DFT results

wurtzite AlN (P63mc), Ge on Al's site next to interstitial N, charge -1, spin 1/2, about Cs symmetry, nucleus: Al with 4 N at 1.89 to 1.91 Å, 2.72 Å from the atom with the most spin, mean of 2 alike
functional: r2SCAN on HSE06 geometries
remark: this charge is never the stable one
²⁷Al CQ: -1.68 MHz
site spin magnetisation (Voronoi-cell integration): 0.039 electrons